NiCuSn₆ (R3̄) by DFT-HSE06 (remark: doubtful: it includes the strain energy of another functional's geometry) => heat of formation 0.1 eV/atom
ordered W₀.₇₅Mo₀.₂₅Se₂ (P6̄m2), Te on the Se site (Te_Se) (site 4 of 4), 1 in 24 by DFT (LDA) (remark: doubtful: it includes the strain energy of another functional's geometry) => substitutional energy 0.8 eV
Sr₂Rh₂Ga₃ (C2/m), Pd on the Rh site (Pd_Rh), 1 in 8 by DFT-HSE06 (remark: doubtful: it includes the strain energy of another functional's geometry) => substitutional energy -0.2 eV
Rh₃Cu (I4/mmm), neutral Cu-on-Rh antisite defect (Cu_Rh) (site 1 of 2), 32-atom cell, Cu-rich by vdW-DF3-opt1 (remark: doubtful: it includes the strain energy of another functional's geometry) => defect formation energy 0.5 eV
KCN₆O₂ (P1̄) by DFT-HSE06 => calculated minimum direct band gap 4.427 eV
Hf3NbC2Si2 (P3m1), (11-20) surface, 6.4 Å film by DFT-r2SCAN => density of states N(E) averaged over approximately E_F ± 0.2 eV 0.522 states/eV per atom
Bi₃O₄I (P4/mmm) by DFT-HSE06 => atomic volume 19 Å^3/atom
Rb₂MoO₂S₂ (0 0 1) surface (C2/c), 8.4 Å film by DFT-HSE06 => nearest-neighbor distance averaged over all atoms 2.208 Å, geometric slab thickness excluding atomic radii 7.596 Å, minimum nearest-neighbour distance 1.726 Å
V2Sn3S10 (C2/m) by rVV10 => net spin moment 0.1 μB per atom
Sc₂S₃ (Fddd), Se on the S site (Se_S) (site 2 of 2), 1 in 24 by DFT-r2SCAN => substitutional energy 0.5 eV
AgAuPdSn (112̄0) surface (P3m1), 4.6 Å film by TM (remark: doubtful) => density of states N(E) averaged over approximately E_F ± 0.2 eV 0.398 states/eV per atom
PdGa3Sn (P21/m) by PET-MAD-S 1.6 (machine-learned potential) (remark: without LO-TO splitting) => maximum zone-center phonon frequency (no LO-TO splitting) 221 cm^-1